DFT results

We ran DFT (r2SCAN) on Pb substituting for Al (14-fold site) in CaCu4Al8 (C2/m) (1 in 16) and found that its density of states within about 0.4 eV of the Fermi energy is 0.233 states/eV per atom. We ran DFT (PBEsol) on vanadium on the iron site in MnFe₂Al (I4/mmm, tetragonal) (on 1 of 16 sublattice sites) (remark: doubtful: the moment doesn't fit the electron count, so bands are partly filled on this k-mesh) and found that its net magnetic moment of the simulation cell (spin only) is 1.865 μB and its maximum local spin moment is 2.154 μB.